Calculated properties

Sr₃CoRu₂O₉ [P3̄m1] by r²SCAN+U => average atomic basin volume of strontium from Bader analysis 15.8 Å3, average atomic basin volume of cobalt from Bader analysis 8.1 Å3, average atomic basin volume of ruthenium from Bader analysis 9.4 Å3, average atomic basin volume of oxygen from Bader analysis 12.1 Å3